Simulation summary

third transition state in the aqueous oxidation of the Si-As bond of Si(OH)3-AsH2 (a cluster model of arsenic-doped silicon) by peracetic acid, 3 further explicit waters, etchant at 1 mol/L, multistep oxidation; at this point: Si-As breaks; B3LYP-D4/C-PCM; Si–As_LG distance (LG: leaving group): 2.677 angstrom; absolute value of the imaginary frequency: 97 cm⁻¹
the second intermediate in the aqueous oxidation of the Si-As bond of Si(OH)3-AsH2 (a cluster model of arsenic-doped silicon) by H2O2, 3 further explicit waters, etchant at 1 mol/L, multistep oxidation; at this point: adduct; B3LYP-D4/C-PCM; Si–As_LG distance (LG: leaving group): 2.399 angstrom